B2Ru, (100) surface slab, thickness: approx. 10 Å; HSE06; D(E) averaged from about 0.2 eV below to about 0.2 eV above EF: 0.177 states/eV per atom
(010) orthorhombic CaSb2Zn2 surface [Amm2, #38], d_slab = 12.9 Å; PBEsol; D(E) averaged from about 0.2 eV below to about 0.2 eV above EF: 0.090 states/eV per atom
BaCa2Mg, (110) surface slab, approximately 12 Å thick, indexed in the ordered unit cell, with Li on the outermost Ca sites; HSE06 (remark: doubtful); D(E) averaged from about 0.2 eV below to about 0.2 eV above EF: 0.689 states/eV per atom
(100) tetragonal AsCaGeRu2 surface [I4mm, #107], d_slab = 8.4 Å; r2SCAN+rVV10; D(E) averaged from about 0.2 eV below to about 0.2 eV above EF: 0.695 states/eV per atom
Ca2InIr2, (100) surface slab, thickness t ≈ 10 Å (ordered-cell indices); LDA; D(E) averaged from about 0.2 eV below to about 0.2 eV above EF: 0.491 states/eV per atom
InGaAs2 [Amm2], (110) surface, 8.7 Å film; LDA; D(E) averaged from about 0.2 eV below to about 0.2 eV above EF: 0.293 states/eV per atom
Pu2Pd2In [P4/mbm], (100) surface, 11.1 Å film; HSE06 (remark: not the ground state); D(E) averaged from about 0.2 eV below to about 0.2 eV above EF: 0.534 states/eV per atom; near-EF spin polarization: 8.50 %; largest single-site spin moment (m_max): 4.958 μB
(110) orthorhombic Ni3SbSn2 surface [Cmcm, #63], d_slab = 11.8 Å; HSE06; D(E) averaged from about 0.2 eV below to about 0.2 eV above EF: 0.398 states/eV per atom